Computed values

PBEsol run on CrPd₆In [P4/mmm, No. 123], +1.5% [100] uniaxial strain, lateral dimensions fixed finished: total magnetic moment per atom = 0.00 μB/atom
HSE06 run on Mg₃HfTi₂Ag₆ [Cmmm, No. 65], under uniaxial strain of +2% in the [100] direction finished: total magnetic moment per atom = 0.28 μB/atom
r2SCAN run on FeTi₂Si₂ [P4/mbm, No. 127], +1.5% (100) biaxial strain finished: total magnetic moment per atom = 0.38 μB/atom
PBEsol run on Y₃Mn₃Zn₂N₂ [R-3m, No. 166] finished: total magnetic moment per atom = 0.89 μB/atom